First-principles data

Mg_5 cluster on the bare buckled-dimer Si(100) surface in its p(2×2) cell, lowest-energy non-flat-lying structure | r2SCAN+rVV10 (remark: an atom lies within the surface) | minimum Mg-Mg interatomic distance in the cluster: 2.89 angstrom | shortest bond length to surface Si: 2.57 angstrom | net spin magnetisation of the cluster by Hirshfeld partitioning: 0.5 Bohr magnetons | cluster–support adhesion energy, E_adh (gas-phase cluster fixed in the adsorbed geometry as reference, positive for binding): 7.94 eV